At the DFT-r2SCAN level, Na2TaNbO6 in R3 (+2% biaxial strain in the (0001) plane) (remark: doubtful) shows a minimum first-shell coordination distance d_min of Na of 2.473 Å and a longest Na–X distance (X = first-shell neighbor) of 2.601 Å.